DFT results

Compound	Space group	Case	experiment	Theory	E_vac − E_CBM [eV]
HfSSe	C2/m	free-standing 2D crystal, number of layers: 3	-	optB88-vdW	5.3
alpha-Ga2O3(0001) slab	-	4.5 Å thick film	Ga2O3 (C2/m): electron affinity = 4 eV	r2SCAN meta-GGA	3.4